Crystal; Case; Method; Remark; Energy of the molecule beside the bond before it reacts (relative to the free gas and the empty glass) [eV]
a-SiCN:H with 39 at.% H (modeled as Si36N22C28H54); reaction Si-H + HBr → Si-Br + H2 of one molecule with one Si-H bond, H bound to 1 Si is displaced from Si with 2 H and 2 C ligands, at a single representative 1.49 Å bond; rev-vdW-DF2 on r2SCAN+rVV10 geometries; "not checked against measurements; the glass is a bond-switching model"; -0.36
hydrogenated a-SiC containing 42 atom % H (Si40C44H60 supercell); reaction Si-Si + NH3 → Si-NH2 + H-Si of one molecule with one Si-Si bond, at a representative 2.33 Å Si–Si bond, attacked Si coordinated by 1 H, 1 C and 2 Si, leaving Si by 3 C and 1 Si at 99°, 103° and 114° to the bond; PBE0-D3(BJ) on r2SCAN+rVV10 geometries; "not checked against measurements; the glass is a bond-switching model; other bonds change too"; 1.09
porous low-k organosilicate glass (SiCOH) with two methyl groups per three Si atoms (simulated as Si27C18O45H54); reaction Si-O + H2 → Si-H + H-O of one molecule with one Si-O bond, single typical site: bond length 1.61 Å, Si under attack with 4 O neighbors, departing O with 2 Si neighbors and a bond angle of 143°; r2SCAN+rVV10; "not checked against measurements; the glass is a bond-switching model"; -0.06